Computed values

[HSE06 hybrid DFT] calcium scandium silver sulfide (Ca2ScAgS4) (space group No. 10): calculated bandgap = 1.4 eV